DFT results

Within HSE06 on r2SCAN geometries, an O atom (bonded to 1 In and 2 Ga; 3.96 Å from the defect) at interstitial H (charge +1; as a hydroxyl; nearest metals Ga at 2.5 Å, Ga at 2.6 Å, Ga at 2.6 Å, Ga at 3.1 Å and Ga at 3.2 Å) in amorphous oxide with a metal composition of In:Ga:Zn = 1:4:1 (remark: such values missed their lab check; a learned potential made the glass) is found to have a quadrupole coupling C_Q of ¹⁷O of 4.62 MHz.
Within LAK on r2SCAN geometries, an O atom (bonded to 1 In and 2 Ga; 3.75 Å from the defect) at interstitial H (charge -1; as a hydroxyl; nearest metals Ga at 2.4 Å, Ga at 2.4 Å, Ga at 2.5 Å, Ga at 2.7 Å and In at 2.9 Å) in a-InGaO (In:Ga = 1:2) (remark: such values missed their lab check; a learned potential made the glass; metals trap two of the electrons, and in HSE06 such forms are almost never as stable as charge +1; includes a lasting rearrangement of the glass) is found to have a quadrupole coupling C_Q of ¹⁷O of 4.22 MHz.